Simulation summary

## trigonal cesium lead fluoride Cs2PbF6 [P-3m1], (01-11) slab
DFT-r2SCAN results
specific surface energy: 0.2 J m-2

## TaNbO3F3 [R3m]
DFT-r2SCAN results
ρ: 5.04 g/cm^3
cohesion energy: 6.39 eV atom⁻¹
density of states at the Fermi level: 0.232 per eV per atom